First-principles data

compound & system & theory & remark & result \\
\hline
amorphous SiO$_2$ film surface with an areal OH density of 4.1/nm² & reaction GeH4 → GeH3* + H* (with the H going to the surface's O, opening one of the surface's Si-O bonds), supercell area of 1.45 nm² & r2SCAN+rVV10 & one patch of a glass that a learned potential made; the reference surface relaxed to a lower form; the slab has a lower form & Bader charge on the reacting Si atom in the transition state 3.13 e; Bader charge on the reacting O atom in the transition state -1.56 e; Bader charge on the reacting Ge atom in the transition state 0.85 e; Bader charge on the reacting H atom in the transition state 0.20 e \\
NH$_2$/NH-terminated β-Si$_3$N$_4$(0001) (6.0 NH$_2$/nm², 6.0 NH/nm²) & etch step (*N)2(*NH)Si(OCH3) + HF(g) + H2O(g) → (*N)2(*NH)SiF + CH3OH(g) + H2O(g) (HF replacing OCH3, with H2O as the proton's relay), in-plane cell area of 1.50 nm² & r2SCAN+rVV10 & charges from the smooth valence density & Bader charge on the reacting Si in the TS 3.10 e; Bader charge on the reacting F in the TS -0.87 e \\
4H-SiC(0001), with one H on each top Si atom & reaction Si-H* + MoO2Cl2 → Si-MoO2Cl* + HCl (ligand exchange on a hydrogen-ended surface), surface supercell of 0.98 nm² & r2SCAN+rVV10 & on the hexagonally stacked one of this polytype's two terraces; the saddle covers only part of the step & Bader charge on the reacting Si atom in the transition state 2.86 e; Bader charge on the reacting H atom in the transition state -0.56 e; Bader charge on the reacting Mo atom in the transition state 2.43 e; Bader charge on the reacting Cl atom in the transition state -0.50 e \\
a-Si$_2$N$_2$O with NH$_2$, OH and NH surface densities of 1.7, 3.4 and 3.4 nm⁻² & reaction O-[C3H9Si]* + MoO2Cl2 → O-MoOCl2(O[C3H9Si])* at a full inhibitor layer of (dimethylamino)trimethylsilane (bound by SiMe3(NMe2) + H* → SiC3H9* + C2H7N; 2.5 per nm²), less one molecule per cell,, supercell area of 1.18 nm² & r2SCAN+rVV10 & an unconfirmed saddle; one patch of a glass that a learned potential made; the slab has a lower form & Bader charge on the reacting Si atom in the transition state 3.00 e; Bader charge on the reacting Mo atom in the transition state 2.66 e \\
bare W(110) surface & reaction SiH3(NSi2H6) → SiH3* + NSi2H6*, supercell area of 1.13 nm² & r2SCAN+rVV10 & - & Bader charge on the reacting Si atom in the transition state 1.39 e; Bader charge on the reacting N atom in the transition state -2.11 e \\
pristine Si–Co–Si trilayer-terminated CoSi$_2$(111) & reaction MoO2Cl2 → MoO2Cl* + Cl*, supercell area of 1.10 nm² & r2SCAN+rVV10 & other bonds change too & Bader charge on the reacting Si atom in the transition state 0.80 e; Bader charge on the reacting Mo atom in the transition state 1.28 e; Bader charge on the reacting Cl atom in the transition state -0.70 e \\
clean TiSi$_2$(001) with the C54 structure & reaction RuCpEt(CO)2 → Ru(C5H5)Et(CO)* + CO* (RuCpEt(CO)2 = dicarbonyl(cyclopentadienyl)(ethyl)ruthenium), supercell area of 1.57 nm² & r2SCAN+rVV10 & other bonds change too; the slab has a lower form & Bader charge on the reacting Si atom in the transition state 0.29 e; Bader charge on the reacting Ru atom in the transition state 0.44 e; Bader charge on the reacting C atom in the transition state -0.90 e \\
amorphous Al2O3 with 7.2 OH per nm² & reaction O-H* + SiMe2(NMe2)2 → O-SiMe2(NMe2)* + HNMe2 (SiMe2(NMe2)2 = bis(dimethylamino)dimethylsilane), 1.11 nm² cell & r2SCAN+rVV10 & one patch of a glass that a learned potential made; the slab has a lower form & Bader charge on the reacting Si atom in the transition state 3.02 e; Bader charge on the reacting N atom in the transition state -1.41 e \\